Calculated properties

## La2Mn3Cu9Sb7 (No. 174)
PBEsol+DMFT at 600 K with a fixed double counting, paramagnetic results
paramagnet's gap by DMFT: 0.0 eV
largest instantaneous local moment along one axis by DMFT: 3.89 μB
paramagnet's largest lasting local moment along one axis by DMFT: 3.81 μB

## Ti10Al3Sb3 (Fmm2), double counting: fixed, bands: r2scan, kelvin: 600
r2SCAN+DMFT at 600 K with a fixed double counting, paramagnetic results
paramagnet's gap by DMFT: 0.0 eV
mass enhancement by DMFT: 1.22
electronic heat capacity coefficient γ by DMFT, per formula unit: 25.4 mJ/(mol K²)
paramagnet's largest lasting local moment along one axis by DMFT: 0.19 μB
largest instantaneous local moment along one axis by DMFT: 1.65 μB

## CoPd7 (No. 139)
r2SCAN+DMFT at 600 K with a fixed double counting, paramagnetic results
paramagnet's gap by DMFT: 0.0 eV
largest instantaneous local moment along one axis by DMFT: 2.03 μB
lasting local moment by DMFT: 1.92 μB

## Li2RhO3 (No. 12)
r2SCAN+DMFT at 600 K, paramagnetic results
paramagnet's gap by DMFT: 0.0 eV

## η-carbide Nb3Cr3C
PBEsol+DMFT at 600 K with a fixed double counting, paramagnetic results
paramagnet's gap by DMFT: 0.0 eV
mass enhancement by DMFT: 1.19
electronic heat capacity coefficient γ by DMFT, per formula unit: 4.6 mJ/(mol K²)
instantaneous local moment by DMFT: 2.06 μB
lasting local moment by DMFT: 0.23 μB

## TaMnP (Pnma)
r2SCAN+DMFT at 600 K with a fixed double counting, paramagnetic results
paramagnet's gap by DMFT: 0.0 eV
largest instantaneous local moment along one axis by DMFT: 2.13 μB
lasting local moment by DMFT: 1.06 μB

## FeNi7 (No. 225)
PBEsol+DMFT at 600 K with a fixed double counting, paramagnetic results
paramagnet's gap by DMFT: 0.0 eV
largest instantaneous local moment along one axis by DMFT: 2.86 μB
paramagnet's largest lasting local moment along one axis by DMFT: 2.65 μB

## MnFeAl12 (Amm2)
r2SCAN+DMFT at 600 K with a fixed double counting, paramagnetic results
paramagnet's gap by DMFT: 0.0 eV
mass enhancement by DMFT: 1.13
electronic heat capacity coefficient γ by DMFT, per formula unit: 10.1 mJ/(mol K²)
largest instantaneous local moment along one axis by DMFT: 1.83 μB
paramagnet's largest lasting local moment along one axis by DMFT: 0.18 μB

## ZrTiCo2 (No. 225), double counting: fixed, bands: pbesol, kelvin: 600
PBEsol+DMFT at 600 K with a fixed double counting, paramagnetic results
paramagnet's gap by DMFT: 0.0 eV
mass enhancement by DMFT: 1.76
electronic heat capacity coefficient γ by DMFT, per formula unit: 21.5 mJ/(mol K²)
lasting local moment by DMFT: 0.53 μB
largest instantaneous local moment along one axis by DMFT: 1.62 μB

## Ru2Si (No. 62)
PBEsol+DMFT at 600 K with a fixed double counting, paramagnetic results
paramagnet's gap by DMFT: 0.0 eV
mass enhancement by DMFT: 1.16
electronic heat capacity coefficient γ by DMFT, per formula unit: 6.9 mJ/(mol K²)
instantaneous local moment by DMFT: 1.502 μB
lasting local moment by DMFT: 0.11 μB

## Mn5Co6Ga (No. 65)
PBEsol+DMFT at 600 K with a fixed double counting, paramagnetic results
paramagnet's gap by DMFT: 0.0 eV
largest instantaneous local moment along one axis by DMFT: 3.50 μB
lasting local moment by DMFT: 3.28 μB

## LuNiC2 (No. 38)
r2SCAN+DMFT at 600 K with a fixed double counting, paramagnetic results
paramagnet's gap by DMFT: 0.0 eV
mass enhancement by DMFT: 1.07
electronic heat capacity coefficient γ by DMFT, per formula unit: 2.3 mJ/(mol K²)
largest instantaneous local moment along one axis by DMFT: 1.04 μB
paramagnet's largest lasting local moment along one axis by DMFT: 0.01 μB